DFT results

| Compound | Case | Theory | Remark | Energy of molecular adsorption, with negative values meaning bound [eV] |
|---|---|---|---|---|
| a-HfO2 with a surface OH coverage of 6.7 per nm² | SiH3Cl adsorbed, simulation cell cross-section 1.19 nm² | ωB97M-V//r2SCAN+rVV10 | not checked against measurements; one patch of a glass that a learned potential made | -0.62 |